Calculated properties

## EtSH adsorbed on fluorinated rutile TiO2(110), with 5.2 terminal F and 5.2 bridging F per nm², molecular adsorption, coverage 0.87 nm⁻²
rev-vdW-DF2//r2SCAN+rVV10 results
remark: not checked against measurements; depends on the slab's thickness; the surface is metastable, as it has a lower form
E_ads (negative for stable adsorption): -0.38 eV

## Mo [Im-3m], Ar trapped at a vacancy, Ar next to 14 Mo
r2SCAN+rVV10 on rescaled r2SCAN geometries results
remark: not checked against measurements
binding energy of interstitial argon to the vacancy excluding ZPE (positive for attraction): 7.67 eV
vacancy trap binding energy for the argon interstitial (attraction positive, r2SCAN ZPVE included): 7.71 eV